## InGaZnO4 in the amorphous phase, O atom (bonded to 1 Ga and 3 Zn; 2.39 Å from the defect) at interstitial H (charge +1; as a hydroxyl; nearest metals Zn at 2.3 Å, Zn at 2.3 Å, Zn at 2.5 Å, In at 2.6 Å and Ga at 2.9 Å)
HSE06 on r2SCAN geometries results
remark: such values missed their lab check; a learned potential made the glass
¹⁷O C_Q: -1.53 MHz